Formula, Space group, System, Method, Remark, Result
sp²-bonded amorphous phase of BN, -, "one N2 molecule, at one cell's bottleneck, in a ring of 8 B and 8 N atoms, centred 2.1 Å from the nearest atom of the undisturbed glass, closest contact N to B 1.97 Å", r2SCAN on r2SCAN+rVV10 geometries, "not checked against measurements; the glass is a bond-switching model; for the intact gas, which may also react with the glass", "percolation barrier for permeation through the glass, measured from the free gas 1.91 eV; bottleneck energy of the easiest diffusion path through the glass, relative to the most stable site 1.54 eV"
near-interface H interstitial in nitrided SiO2/4H-SiC on the polar faces, -, "3.5 Å into the amorphous SiO2 from interface 1, the Si face, (0001), of 4H-SiC against nitrided SiO2, bonded to 1 O at charge +1, bonded to 1 Si at charge -1", HSE06, one site in one model; its depth differs with its charge, "total spin magnetisation in charge state +1 0.00 μB; d(H–O), shortest bond of the H atom, q = +1 0.973 Å; IAO partial charge on H (charge state +1) 0.44 e"
Pt in place of one Rh atom in the top plane of the Rh(110) surface, -, -, BEEF-vdW on rescaled rev-vdW-DF2 geometries, "the same calculation in rev-vdW-DF2 missed its lab check on pure metals; run without spin, though it may be magnetic", Pt_Rh defect formation energy with chemical potentials from solid Pt and solid Rh -0.33 eV; ΔE_seg (this site minus the equivalent site at 5.2 Å depth) -0.31 eV
Ru(cyclo[C(C(CH3)2)CHCHC(CH3)CHCH])(tmm) adsorbed on Ru(0001), -, tmm: trimethylenemethane, rev-vdW-DF2, -, net QTAIM charge on the adsorbate -0.80 e; ΔΦ_ads at an area of 1.59 nm² per adsorbate -1.27 eV; highest-frequency harmonic mode of the adsorbate 3053 cm^-1
NbRhP, #62, "r2SCAN structure, axes b < a < c", HSE06 + Boltzmann transport with a constant mean free path, the same calculation in r2SCAN missed its lab check, single-band carrier concentration at 295 K from the absolute value of the mean RH 2.42 ×10²² cm⁻³; Hall mobility at 295 K divided by the mean free path in nm 1.48 cm² V⁻¹ s⁻¹
"H/Si(100)-(2×1) (1 ML, one H per dimer atom)", -, "N atom (in C6H18N3Ti; bonded to 2 C and Ti; one of 3 alike) of the adsorbed product of the step Si-H* + Ti(NMe2)4 → Si-Ti(NMe2)3* + HNMe2, coverage 0.85 per nm²", r2SCAN ΔSCF on r2SCAN+rVV10 geometries, not checked against measurements; the product may have lower forms, N 1s photoemission binding-energy shift ΔEb from the N site bonded to 2 C and Ti in an isolated TDMAT molecule 0.13 eV; initial-state part of the N 1s shift (relative to N bonded to 2 C and Ti in gaseous Ti(NMe2)4) 1.43 eV; final-state (screening) part of the N 1s shift (relative to N bonded to 2 C and Ti in gaseous Ti(NMe2)4) -1.30 eV
pair of neutral Ti and Sn atoms in vacuum, -, lowest electronic state found, scalar-relativistic r2SCAN, -, excitation energy from the lowest to the next electron configuration found at 2 Å 0.03 eV; excitation energy from the lowest to the next electron configuration found at 2.2 Å 0.20 eV; excitation energy from the lowest to the next electron configuration found at 2.4 Å 0.16 eV
"hydroxylated hexagonal La2O3(0001), with 10.0 OH per nm²", -, "reaction O-H* + Hf(NEtMe)4 → O-Hf(NEtMe)3* + HNEtMe (first ligand exchange), 1.20 nm² cell", RPBE//r2SCAN+rVV10, r2SCAN+rVV10 missed its lab check on barriers, "ΔE‡_overall, largest rise from any state to a subsequent one, desorption step included 1.65 eV"
"oxygen-deficient ferroelectric o-phase Hf0.5Zr0.5O2 (Pca2_1), uncompensated, O-site vacancy fraction 1.56%", -, "(001) film at 0% biaxial strain, one quasi-random Hf16Zr16O63 cell, single domain, axis 1 the long one and 3 along the polarization as counted from fluorite", PBEsol, not checked against measurements, e33 piezoelectric coefficient -1.61 C m⁻²; e31 piezoelectric coefficient -1.44 C m⁻²; e32 piezoelectric coefficient -1.56 C m⁻²; e15 piezoelectric coefficient -0.22 C m⁻²; e24 piezoelectric coefficient 0.72 C m⁻²
Ir, Fm-3m, "A step (close-packed, with a square microfacet) on the (111) surface, unreconstructed, one layer high, from the vicinal (112) surface with terraces 6.3 Å wide", r2SCAN+rVV10 on rescaled PBEsol geometries, such dipoles came out smaller than the few measured ones, dipole moment per step-edge period μ_step (positive for a work function decrease) 0.119 D
InGaZnO4 in the amorphous state, -, "Ga atom (neighbours O at 1.83, 1.86, 1.87 and 2.16 Å; nearest metal Zn at 2.70 Å; 1.83 Å from the defect) at an O vacancy (charge +1; the missing O was bonded to 1 Ga and 2 Zn; nearest metals Zn at 1.8 Å, Ga at 1.8 Å, Zn at 2.3 Å, Zn at 2.6 Å and Zn at 3.2 Å)", r2SCAN, a learned potential made the glass; it may ionize in a larger cell; this form is never the stable one in HSE06, s-like net spin within the atom's PAW radius 0.039 electrons; p-orbital spin population in the atom's PAW sphere 0.048 electrons; d-orbital spin population in the atom's PAW sphere 0.011 electrons
a-HfO2 (6.7 OH/nm²), -, "reaction O-H* + Hf(OtBu)4 → O-Hf(OtBu)3* + tBuOH (Hf(OtBu)4 = tetrakis(tert-butoxo)hafnium), 2.39 nm² cell, gas at 10 Pa", transition-state theory on optB88-vdW//r2SCAN+rVV10, r2SCAN+rVV10 missed its lab check on sticking probabilities; one patch of a glass that a learned potential made, kB T² d ln k/dT for the reaction from the adsorbed state at 250 °C 0.28 eV; log10(k/s⁻¹) from the adsorbed state at 250 °C 10.6; log10 of the reactive sticking coefficient at 250 °C 0.0
amorphous-phase Ir35Al65, -, melt-quenched, PBEsol, a learned potential made the glass, volumetric mass density 9.30 g/cm3
adsorbed In atom (In_ad) on free-standing monolayer 1T-PtSe2, -, -, dielectric-dependent range-separated hybrid r2SCAN, -, thermodynamically stable charge state with the Fermi level at mid-gap 1 e; highest stable charge state 1 e; minimum stable charge state -1 e
one N atom filling a single Si vacancy 5.0 Å beneath the Si/Ti-terminated (210) facet of TiSi, -, axes b < c < a, rev-vdW-DF2, this method missed its lab check on pure metals, "substitutional impurity formation energy (μ_N set by gaseous NH3 minus 3/2 H2, μ_Si by bulk solid Si) 1.20 eV"
SiBrCl2* dissociation into SiBrCl* and Cl* on the Si-terminated C49-TiSi2(021) surface (a < c < b), -, -, optB88-vdW//rev-vdW-DF2, "the same calculation in rev-vdW-DF2 missed its lab check; the saddle has no imaginary mode on a rigid slab; the barrier may be too low, as DFT didn't follow the whole path", forward activation barrier from the adsorbed reactant 0.46 eV
asymmetric 27.8° grain boundary (2 -8 7)/(-10 4 1) (Σ13) in L12 Ni3Si, -, -, LAK + Landauer transport, the same calculation in r2SCAN missed its lab check on pure metals' clean boundaries; may depend on the cell's size, AR 6.48 fΩ m²; R̄ (incident from (2 -8 7) grain) 69.5 %; R̄ (incident from (-10 4 1) grain) 68.4 %; conductance per area from the Landauer formula 0.1064 ×10¹⁵ S/m²
amorphous SiO2 with a surface OH density of 4.1 nm⁻², -, "band of the Si-O stretch of OH bonded to Si (mixed with the motion of the slab's own bonds; the lower in wavenumber of 2 such; one mode per cell) at the reacting site after the step O-H* + Hf(NEtMe)4 → O-Hf(NEtMe)3* + HNEtMe, 1.5 nm² cell", r2SCAN+rVV10, "one small patch, and a learned potential made the glass; the product may have lower forms", ⟨d⟩ of the stretching bonds 1.626 Å; bond-projected interatomic force constant in Cartesian coordinates 25.9 eV/Å²; contribution of the assigned motion to the band 72 %
near-interface oxygen vacancy in a-HfO2/a-InGaZn4O7, -, "6.6 Å into the amorphous InGaZn4O7 from interface 2, at a site bonded to 1 Ga + 1 In + 2 Zn", HISS, one site in one model; a metastable level in HSE06; the glass itself may hold the carrier; the same calculation in HSE06 missed its lab check, "Et − Ev (+1/0), a-InGaZn4O7 2.66 eV"
Mg at the Σ11 (113)[1-10] symmetric tilt grain boundary of fcc Al, -, one solute atom per 0.93 nm², r2SCAN, this method missed its lab check, "segregation energy at the most stable site, relative to a substitutional site in bulk Al (negative = favorable segregation) -0.13 eV"
α-Al2O3, R-3c, "C on Al's site next to C on Al's site, charge -4, C1 symmetry, local vibrational mode: the 2nd highest of 5, shared by the defect's C and C", r2SCAN, "its lab check passed, but had no case like this", harmonic vibrational frequency 1391 cm^-1; harmonic vibrational frequency with carbon-13 substituted for both of the defect's carbon-12 atoms 1356 cm^-1; harmonic LVM frequency with one ¹⁶O located 1.31 Å from the defect C replaced by ¹⁸O 1366 cm^-1
amorphous InGaZnO_x (In/Ga/Zn molar ratio 2/1/1), -, "In atom (neighbours O at 2.07, 2.16, 2.22, 2.31 and 2.42 Å; H at 1.88 Å; nearest metal Zn at 3.01 Å; 1.88 Å from the defect) at an O vacancy holding two H (charge 0; as two H on metals; the missing O was bonded to 2 In and 2 Zn; nearest metals Zn at 2.0 Å, In at 2.1 Å, In at 2.2 Å, Zn at 2.5 Å and Zn at 3.4 Å)", HSE06 ΔSCF on r2SCAN geometries, not checked against measurements; a learned potential made the glass, "EB(In 3d) − ⟨EB(In 3d, defect-free film)⟩ 0.18 eV"
a free-standing (010) film of 4 cation layers cut from antipolar orthorhombic (Pbca) Hf0.5Zr0.5O2, -, "indexed on a 10.0 × 5.2 × 5.1 Å cell, Hf and Zr in alternate planes, bare", r2SCAN+rVV10, not checked against measurements, "cation sublattice layer spacing L1–L2 (L1 at the surface, both faces averaged) 2.500 Å; cation sublattice layer spacing L2–L3 (L1 at the surface, both faces averaged) 2.648 Å"
the aqueous cleavage of the Si-Si bond of SiH(SiH3)(OH)-SiH3 (a cluster model of silicon) by water, -, "3 further explicit waters, in pure water, associative path", ωB97M-V/SMD//B3LYP-D4, this method missed its lab check; the change with temperature is unreliable, "ΔG‡(80 °C, largest rise from reactants or any earlier minimum) 109.0 kJ/mol; common logarithm of the transition-state theory (TST) rate per bond per second in pure water at 80 °C -3.3; ΔG‡(160 °C, largest rise from reactants or any earlier minimum) 122.4 kJ/mol; common logarithm of the transition-state theory (TST) rate per bond per second in pure water at 160 °C -1.8"